Computed values

Compound & Space group & System & Functional & Cell volume per atom [Å^3/atom] \\
\hline
SrBaTi$_2$O$_6$ & P4/mmm & +1% biaxial strain parallel to (001) & r²SCAN+D3(BJ) & 12.4 \\